First-principles data

We ran phonons alone in PBEsol, at 300 K on tetragonal Zn2CsSb2 (space group I4/mmm) and found that its electron mean free path λ (300 K) is 7.1 nm. When WRe$_4$N (space group No. 156) is calculated with phonons alone in PBEsol, at 300 K, the electron mean free path λ (300 K) is 3.7 nm. We ran phonons alone in PBEsol, at 300 K on NaSr$_2$N (space group No. 164) and found that its electron mean free path λ (300 K) is 20.5 nm. We ran phonons alone in PBEsol, at 300 K on YThB$_2$N$_2$ (space group No. 38) and found that its electron mean free path λ (300 K) is 18.9 nm. When NiSi2 (space group Fm-3m) is calculated with phonons alone in r2SCAN, at 300 K, the electron mean free path λ (300 K) is 14.0 nm. When Zr$_2$TiN$_3$ (space group No. 139) is calculated with phonons alone in PBEsol, at 300 K, the electron mean free path λ (300 K) is 3.5 nm. We ran phonons alone in PBEsol, at 300 K on LiAgB2 (space group R3m) and found that its electron mean free path λ (300 K) is 10.3 nm. We ran phonons alone in PBEsol, at 300 K on MgNiAs (space group No. 216) and found that its electron mean free path λ (300 K) is 6.5 nm.